formula	method	shortest bond from adsorbate Hf to surface N [Å]	shortest bond from adsorbate Hf to surface Hf [Å]	shortest bond from adsorbate N to surface Hf [Å]	Hf-N bond length within the adsorbate [Å]	C-N bond length within the adsorbate [Å]	longest Hf-C bond length within the adsorbate [Å]
Hf(N(CH₃)₂)2Cp(ads) on hafnium/nitrogen-terminated HfN(100)	rev-vdW-DF2	2.26	3.18	2.27	2.31	1.47	2.52